At the vdW-DF-C09 level, CdMnO$_4$Pb$_2$ (P4/mmm, No. 123) shows a net magnetic moment of 0.00 μB per atom.

At the DFT (PBE) level, Ag2Hg (P6/mmm) shows a volume of 19.6 Å³ per atom.